## orthorhombic Ir2Sr2CsSi7 (Cmcm)
r2SCAN results
total magnetic moment per atom: 0.00 Bohr magnetons per atom